Formula, Symmetry, System, Functional, Remark, Result, experimental value
3C-SiC crystal (F-43m) with 1.5×10²¹ cadmium atoms per cubic centimeter incorporated on 3.12% of its carbon sites, -, "periodic dopants in charge state q = 0, undoped lattice parameters from r2SCAN, w/o SOC", TASK on r2SCAN geometries, not checked against measurements; its carriers are neither clearly free nor bound, calculated mean energy of the second-lowest majority-spin impurity band in the gap above the valence band edge 2.07 eV; calculated E_min − E_VBM of the second-lowest majority-spin impurity band in the gap 1.94 eV; calculated top of the second-lowest majority-spin impurity band in the gap above the valence band edge 2.33 eV; occupation fraction of the 2nd-lowest majority-spin gap-state band 100 %; fraction of the second-lowest majority-spin impurity band in the gap localized on Cd 30 %; share of the second-lowest majority-spin intragap impurity band carried by the host atoms adjacent to the Cd dopant 26 %, -
m-hafnia, -, "scandium–titanium complex (Sc_Hf–Ti_Hf), charge 0, spin 1/2, about C1 symmetry, nucleus: O with 2 Hf at 2.15 to 2.23 Å and 1 Sc at 2.19 Å, with the most spin", DD-PBE0 on HSE06 geometries, "a lower, rearranged state exists", ¹⁷O Fermi contact term -42.1 MHz; uniaxial hyperfine constant b of the oxygen-17 nucleus (A∥ = a + 2b) -118 MHz; ¹⁷O quadrupole coupling constant -13.8 MHz; net spin within the atom's Voronoi cell 0.787 electrons, -
"Si(100)-(2×1), with one H on each dimer atom, after adding 5.1 HF per nm²", -, "one impact of a neutral 25 eV Ar atom, perpendicular incidence, path 1.55 Å from F lying 0.4 Å above the top and 1.44 Å from Si lying 0.5 Å below the top, slab temperature 0 K", RPBE on r2SCAN geometries, "not checked against measurements; a longer run might end differently; one trajectory, not a mean", "ΔE from the pre-impact slab and free projectile to the relaxed slab and everything that left it, at rest 0.54 eV", -
gaseous AuBr3, -, name: gold tribromide, binary-encounter-Bethe (BEB) theory on G0W0 levels//ωB97X-D3(BJ), not checked against measurements, electron-impact TICS at 12 eV 1.01 Å²; electron-impact TICS at 15 eV 3.85 Å²; electron-impact TICS at 20 eV 8.45 Å²; electron-impact TICS at 30 eV 14.0 Å²; electron-impact TICS at 50 eV 18.0 Å²; electron-impact TICS at 70 eV 18.4 Å², -
amorphous gallium-zinc oxide (1:1 Ga:Zn), -, "O atom (bonded to 1 Ga and 3 Zn; to 1 Ga and 2 Zn without the defect; 3.16 Å from the defect) at interstitial H (charge -1; as H on metal; nearest metals Zn at 1.6 Å, Zn at 1.6 Å, Ga at 2.7 Å, Ga at 3.0 Å and Ga at 3.4 Å)", HSE06 on r2SCAN geometries, such values missed their lab check; a learned potential made the glass; usually not the lowest form at this charge; includes a lasting rearrangement of the glass, NQCC C_Q for ¹⁷O 3.54 MHz, -
"single silver adatom at an A-type step, with its square microfacet, on Zr(0001)", -, -, RPBE, the same calculation in r2SCAN+rVV10 missed its lab check on barriers; the slab's magnetism may be an artefact, "terrace migration energy for hopping, upper terrace 0.085 eV; energy barrier for an adatom at the upper step edge to descend by exchange with a step-edge atom 0.639 eV; Ehrlich–Schwoebel barrier for exchange (step-descent saddle energy minus terrace saddle energy) 0.705 eV", -
Ni2Si, Pnma, "Rh on Ni's site, the lowest of the inequivalent sites, rich limits set by the pure elements or spontaneous vacancies, ignoring other compounds", optB86b-vdW on r2SCAN geometries, not checked against measurements, "solution energy of Rh under Ni-rich conditions, relative to bulk Rh -0.32 eV; solution energy of Rh under Si-rich conditions, relative to bulk Rh -1.13 eV", -
Ga dangling bond with three N back-bonds plus an added Cl atom near the interface between SiO2 and the polar faces of Al0.25Ga0.75N, -, depth 0.6 Å in Al0.25Ga0.75N from interface 1 between metal-polar (0001) Al0.25Ga0.75N and SiO2, r2SCAN, one site in one model; one charge is only metastable; a lower structure may be missing; the passivant also bonds to other atoms; a nearby site is lower; a lower state of another sort isn't counted; the same calculation in HSE06 missed its lab check, "trap energy E_T − E_V for the -1/-2 transition, with respect to the Al0.25Ga0.75N valence band 3.28 eV", -
amorphous SiO2 with 1.4 free OH per nm², -, "etch step (*O)SiF3 + HF(g) + NH3(g) → *OH + NH3(g) + SiF4(g) (HF breaking the last Si-O back bond, with NH3 as the proton's relay; once the site has reacted with 2 HF), at the Si that starts bonded to F at 1.56, F at 1.57, F at 1.58 and O at 1.59 Å, whose 1.59 Å bond breaks, 1.45 nm² cell", RPBE//r2SCAN+rVV10, "r2SCAN+rVV10 missed its lab check on barriers; a barrierless path may exist; a higher saddle may lie on the way; one patch of a glass that a learned potential made; one site of one small amorphous model; the saddle covers only a later part of the step; the saddle covers only part of the step; the surface is metastable, as it has a lower form", transition-state energy relative to the adsorbed products 0.27 eV, -
nickel (Ni), No. 225, "(243) face, stepped surface with (111) terraces, unreconstructed", RPBE on rescaled PBEsol geometries, not checked against measurements, electron work function 4.51 eV, "Ni (Fm-3m): work function = 5 eV (approximate value, photoelectric)"
glassy In2O3, -, "reaction In-O + H2S → In-SH + H-O of one molecule with one In-O bond, at one 2.32 Å bond picked for a low product, with the attacked In bonded to 5 O, and the leaving O to 4 In at angles of 90°, 105° and 135° to the bond, before the molecule comes", r2SCAN+rVV10, a learned potential made the glass, net Bader charge of the indium atom under attack 1.90 e; leaving O Bader charge -1.28 e, -
OSG (SiCOH) with a Si-CH2-Si to Si-O-Si ratio of 1:3 (Si32C16O48H32 cell), -, "reaction Si-O + CH3OH → Si-OCH3 + H-O of one molecule with one Si-O bond, for one representative 1.62 Å Si–O bond, attacked Si coordinated by 3 O and 1 C, leaving O by 2 Si, Si–O–Si angle 143°", transition-state theory on r2SCAN+rVV10, "not checked against measurements; the glass is a bond-switching model; rough, as the saddle's unstable mode wasn't resolved; a higher saddle may lie on the way; no tunnelling or back reaction", "log10 prefactor (s⁻¹, incl. ZPE term, 900 °C) 10.3", -
breakdown of CH2C already adsorbed on rhodium (100) into CH2* and adsorbed C, -, -, rev-vdW-DF2, not checked against measurements, "surface reaction energy ΔE, each adsorbate in its own cell -0.23 eV", -
amorphous indium-zinc oxide (2:1 In:Zn), -, "In atom (bonded to 6 O; to 5 O without the defect; 3.50 Å from the defect) at an O vacancy holding two H (charge +2; as one H on metal and a hydroxyl; the missing O was bonded to 4 In; nearest metals In at 1.9 Å, In at 2.0 Å, In at 2.4 Å, In at 2.6 Å and In at 3.3 Å)", HSE06 on r2SCAN geometries, "such values missed their lab check, which had only other elements; a learned potential made the glass; includes a lasting rearrangement of the glass", C_Q(¹¹⁵In) -141 MHz, -
elementary step SiH3Cl* → SiH2Cl* + H* on the Si termination of TaSi2(10-12) at 9.2 nm⁻² Cl precoverage, -, simulation cell of 1.53 nm² in the surface plane, harmonic transition-state theory on RPBE//rev-vdW-DF2, "the surface itself rearranges; the layer rearranges into a lower form than its reference; the layer has a lower arrangement that the search missed; the barrier may be too high, as the path starts above the reactants' lowest state; counts from the reactant's rearranged layer; the top may be too high, as its layer is in a higher form than the reactant's; may include a further rebuilding of the surface; the layer is metastable; the reactant is unbound in this method, so this means little", log10 k_fwd (s⁻¹) at 200 °C -15.1; log10 k_fwd (s⁻¹) at 300 °C -10.5; log10 k_fwd (s⁻¹) at 400 °C -7.3, -
t-phase Hf0.75Zr0.25O2 (P42/nmc) with 6.25% Gd (cation-site basis) and 1.56% compensating O vacancies (O-site basis), -, "cell and ions relaxed to zero stress, single Hf23Zr7Gd2O63 SQS cell", r2SCAN+rVV10, -, mean Z* of Gd 4.03 e; mean Z* of Hf 5.26 e; mean Z* of Zr 5.38 e; mean Z* of O -2.65 e, -
the aqueous equilibrium [Au(HSO4)(OH)(H2O)2]⁺ ⇌ [Au(SO4)(OH)(H2O)2] + H⁺, -, "ligand, in any protonation state: sulfate", LC-ωPBE-D3(BJ)/SMD//B3LYP-D4 with no outer waters and a literature proton hydration energy, the same calculation in ωB97M-V/SMD missed its lab check; the method's mean absolute error on like measurements is 4.1 log units, −log₁₀ K_a (T = 25 °C) -8.5, -
N3 Nb4, No. 139, tin interstitial (Sn_i), RPBE on r2SCAN geometries, not checked against measurements, "dissolution energy of Sn, referenced to bulk Sn 7.29 eV", -
TaB2, P6/mmm, Ge on B's site, optB86b-vdW on r2SCAN geometries, not checked against measurements, heat of solution of germanium (references: bulk Ge and bulk B) 5.16 eV, -
amorphous Ru60Al15O25, -, melt-quenched, PBEsol, "its elements have begun to separate, so it may depend on the cell's size; a learned potential made the glass", dens. 8.83 g/cc, -
α-In2Se3-type monolayer of AlInSe3 (Se-Al-Se-In-Se from the bottom), -, "initialized polar with the tetrahedrally coordinated metal underneath the octahedrally coordinated one, then relaxed", HSE06 on r2SCAN+rVV10 geometries, not checked against measurements; another form is lower than the polar one, out-of-plane dipole moment per unit area P_2D (positive upward) -13.86 pC/m; V(top vacuum) − V(bottom vacuum) -1.566 V, -
Pt_4 cluster on β-Si3N4(10-10) with 4.5 NH2 and 4.5 NH groups per nm², -, before reaction with the surface, PBEsol, the same calculation in r2SCAN+rVV10 missed its lab check; rests on an intact structure that is metastable against reacting with the surface; the flat form isn't level, relative energy of the upright or heaped isomer with respect to the flat-lying isomer -0.15 eV, -
a-InGaZnO (In:Ga:Zn = 1:4:1), -, "O atom (of a hydroxyl; neighbours Ga at 1.87 Å (which has 4 O), In at 2.25 Å (6 O); H at 0.971 Å; 0.97 Å from the defect) at interstitial H (charge +1; as a hydroxyl; nearest metals Ga at 2.3 Å, In at 2.8 Å, Ga at 3.0 Å, Zn at 3.1 Å and Ga at 3.2 Å), broadening of 1 eV, energy axis shifted so the ZnO peak matches experiment", LAK with a full core hole on r2SCAN geometries, not checked against measurements; a learned potential made the glass; includes a lasting rearrangement of the glass, maximum cross-section σ_max of the 1st of 2 O K-edge absorption peaks 1.64 Mb; O K-edge XAS peak cross-section (peak 2 of 2) 1.04 Mb, -
amorphous indium-gallium oxide (1:5 In:Ga), -, "Ga atom (bonded to 4 O; 2.60 Å from the defect) at interstitial H (charge +1; as a hydroxyl; nearest metals Ga at 2.5 Å, Ga at 2.6 Å, In at 2.8 Å, Ga at 2.8 Å and In at 2.9 Å)", r2SCAN, such values missed their lab check; a learned potential made the glass, ⁷¹Ga quadrupole coupling C_Q (eQV_zz/h) -28.3 MHz; asymmetry parameter η of the electric field gradient tensor 0.31, -